harmonic transition-state theory on rev-vdW-DF2 run on decomposition of surface-bound HCHO to surface-bound HCO and H on Ru(0001) with 11.8 coadsorbed O atoms per nm², surface cell area 1.02 nm² (remark: this method missed its lab check on clean surfaces' barriers; the barrier may be too high, as the path starts above the reactants' lowest state; any barrier to entering the layer is left out) finished: log10 of the reaction probability per collision from the gas (300 °C, if the layer doesn't block it) = -5.0
harmonic transition-state theory on r²SCAN+rVV10//rev-vdW-DF2 run on reaction Rh(CH2CHCHCH2)(Cp)* → Rh(CH2CHCCH2)(Cp)* + H* on Rh(111) precovered with 1.9 (Cp) per nm², surface cell area 1.57 nm² (remark: the same calculation in rev-vdW-DF2 missed its lab check on clean surfaces' barriers; DFT didn't follow the whole path; the slab's lower magnetic state isn't used; may be too fast, as any rise to the separated fragments isn't counted) finished: log10 of the reaction probability per collision from the gas (300 °C, if the layer doesn't block it) = 0.0
harmonic transition-state theory on rev-vdW-DF2 run on formation of CHOH* and O* from HCOOH* on the Mo(110) slab with EtCp preadsorbed at a surface density of 2.3 nm⁻², surface cell area 1.75 nm² (remark: this method missed its lab check on clean surfaces' barriers; any barrier to entering the layer is left out) finished: log10 of the reaction probability per collision from the gas (300 °C, if the layer doesn't block it) = 0.0
harmonic transition-state theory on r²SCAN+rVV10//rev-vdW-DF2 run on reaction Ir(EtCp)(cod)* → Ir(cyclo[C(CHCH3)CHCHCHCH])(cod)* + H* on Ir(111) precovered with 5.6 CO per nm², 1.61 nm² cell, cod: 1,5-cyclooctadiene (remark: the same calculation in rev-vdW-DF2 missed its lab check on clean surfaces' barriers; the barrier may be too high, as the path starts above the reactants' lowest state; any barrier to entering the layer is left out; only an estimate, as no saddle converged; may be too fast, as any rise to the separated fragments isn't counted) finished: log10 of the reaction probability per collision from the gas (300 °C, if the layer doesn't block it) = 0.0